First-principles data

We ran DFT (r2SCAN) on Al2S2Te in I41md (remark: doubtful: two programs disagree under PBEsol) and found that its average volume per atom is 25.7 Å3/atom.